Compound; Space group; Case; Theory; Remark; Result
CdBrI; -; sheet; PET-OMat-S (machine-learned potential); -; lowest Γ-point phonon frequency excluding acoustic modes (imaginary reported as negative) 55.60 cm-1
Ni4MnC2P; I4/mcm; -; PBE; -; ΔEf 0.11 eV/atom
LiSbHf₂O₆; I4̄2m, no. 121; P = 4 GPa; HSE06@PBE; -; calculated E_gap 2.73 eV
RuMoSi₄; P4/mmm, no. 123; -; SevenNet-0 (machine-learned potential); -; average volume per atom 15.0 A^3/atom
Ti4Co5Ni; P4/mmm; -; r2SCAN; -; "near-Fermi-level density of states (DOS, window half-width ≈ 0.2 eV) 0.726 states/eV per atom; spin polarisation in the vicinity of the Fermi level -3.56 %; largest single-site spin moment (m_max) 1.617 Bohr magnetons"
TiRuO4; P21/c; +3% biaxial strain in the (010) plane; r2SCAN; -; "near-Fermi-level density of states (DOS, window half-width ≈ 0.4 eV) 0.373 states/eV per atom; spin polarisation in the vicinity of the Fermi level -78.18 %; largest single-site spin moment (m_max) 1.145 Bohr magnetons"
Mg₂GeSiO₆; R3, no. 146; (0001) in-plane biaxial strain of -2.4%; PBEsol; -; out-of-plane strain normal to (0001) 1.288 %
Ge₃Si₂C; Imm2, no. 44; P = 5 GPa; PBEsol; -; "unit-cell parameter a 3.558 angstrom; length of lattice vector b 3.651 angstrom; c 15.54 angstrom; ρ 4.706 g/cm^3; average nearest-neighbour interatomic distance 2.167 angstrom; shortest Si–X distance (X in the first shell) 2.002 angstrom"
VFeCoGe; F-43m; -2.25% uniaxial strain along [111], other dimensions held; PBE; -; "near-Fermi-level density of states (DOS, window half-width ≈ 0.2 eV) 0.500 states/eV per atom; mean magnitude of the group velocity on the Fermi surface 1.932 10⁵ m/s; spin polarisation in the vicinity of the Fermi level 83.69 %; largest single-site spin moment (m_max) 1.072 Bohr magnetons; strain energy 7.677 meV per atom; σ (uniaxial, tension positive) -9.030 GPa"
Mg₃GaAlO₆; R3m, no. 160; +1.5% uniaxial deformation along [0001]; LDA; -; electron band mass 0.33 m0
CrMn₆SbO₁₂; C2/m, no. 12; -; PBE+U; -; largest single-site spin moment (m_max) 4.010 Bohr magnetons
Cd₃Zn₂S₅; I4/mmm, no. 139; in the unit cell of Mg₃Zn₂S₅; PBEsol; doubtful; near-Fermi-level density of states (DOS, window half-width ≈ 0.2 eV) 0.099 states/eV per atom
ScNb₃; P2/m, no. 10; -1% uniaxial deformation along [100]; PBEsol; -; average volume per atom 18.3 A^3/atom
LiFe₂AgO₆; R32, no. 155; -; PBEsol; -; ΔEf -1.00 eV/atom
RuIrGe; P6₃/mmc, no. 194; -; PET-MAD-S 1.6 (machine-learned potential); -; lowest Γ-point phonon frequency excluding acoustic modes (imaginary reported as negative) -32.14 cm-1
PtNiCu₂; C2/m, no. 12; -; PBE; doubtful: it includes the strain energy of another functional's geometry; ΔEf -0.08 eV/atom
Ag₃Cu₃Sn₂; Pmm2, no. 25; -; PBE; -; ΔEf 0.05 eV/atom
Ta₃Mn₃Sb₂; Pmm2, no. 25; (010) in-plane biaxial strain of +2.4%; PET-OMat-S (machine-learned potential); -; "strain energy 15.42 meV per atom; half-trace of the in-plane stress tensor (compression negative) 6.067 GPa"
Mn₂NiZn; P4/mmm, no. 123; +1% uniaxial deformation along [100]; PBE; -; "near-Fermi-level density of states (DOS, window half-width ≈ 0.2 eV) 0.716 states/eV per atom; mean magnitude of the group velocity on the Fermi surface 3.340 10⁵ m/s; spin polarisation in the vicinity of the Fermi level -44.74 %; largest single-site spin moment (m_max) 3.395 Bohr magnetons; strain energy 0.066 meV per atom; σ (uniaxial, tension positive) 0.231 GPa"
TiPtTe₄; P2/m, no. 10; -; vdW-DF-cx; -; "near-Fermi-level density of states (DOS, window half-width ≈ 0.2 eV) 0.569 states/eV per atom; largest single-site spin moment (m_max) 0.046 Bohr magnetons"
Sc4InN5; R-3m; +1% biaxial strain in the (0001) plane; MACE-MPA-0 (machine-learned potential); -; "strain energy 3.278 meV per atom; half-trace of the in-plane stress tensor (compression negative) 4.377 GPa"
MoCo₂; P6₃/mmc, no. 194; -; EAM (force field); -; "stiffness matrix element C44 44.58 GPa; νH 0.347; longitudinal sound speed in the polycrystalline material 5.281 km s⁻¹; shear sound speed (polycrystalline) 2.558 km s⁻¹; Debye characteristic temperature from elastic data 363.8 K"
GeC3O8; C2; +3% biaxial strain in the (001) plane; PBEsol; -; "directional harmonic mean hole mass ⟨1/mh*⟩⁻¹ 2.019 m0; strain energy 7.140 meV per atom; half-trace of the in-plane stress tensor (compression negative) 4.678 GPa"
In₂GaP₃; Imm2, no. 44; -; LDA; -; directional harmonic mean hole mass ⟨1/mh*⟩⁻¹ 0.150 m0
CrFeB; Fmmm, no. 69; -; PET-OMat-S (machine-learned potential); -; "G_Hill 150.8 GPa; isotropic Young's modulus in the Voigt–Reuss–Hill (VRH) scheme 369.1 GPa; highest Gamma-point phonon wavenumber of the calculated cell 627.5 cm-1"
Al₃SbAs₂; P3m1, no. 156; (0001) in-plane biaxial strain of -1.5%; MACE-MPA-0 (machine-learned potential); -; lowest Γ-point phonon frequency excluding acoustic modes (imaginary reported as negative) 55.67 cm-1
NaAgSe; P4/nmm; -; LDA; -; bulk modulus B 47 GPa
Hg₂SSe; P3m1, no. 156; +0.5% uniaxial deformation along [0001]; PBE; -; "strain energy 0.125 meV per atom; σ (uniaxial, tension positive) 0.282 GPa"
GaAl₃O₆; R3, no. 146; -; MS2; -; electron band mass 0.37 m0
K₃Mo₂O₇Cl; P6₃/mmc, no. 194; -; PBEsol; -; bulk modulus B 28 GPa
Cd₃SbAs; Cmme, no. 67; -; PBEsol; -; average volume per atom 27.4 A^3/atom
SnGe3Si2N8; Pm; -; MACE-MPA-0 (machine-learned potential); -; "G_Hill 66.94 GPa; isotropic Young's modulus in the Voigt–Reuss–Hill (VRH) scheme 174.5 GPa; νH 0.303; HV (empirical estimate) 10.11 GPa; longitudinal sound speed in the polycrystalline material 7.066 km s⁻¹; shear sound speed (polycrystalline) 3.753 km s⁻¹"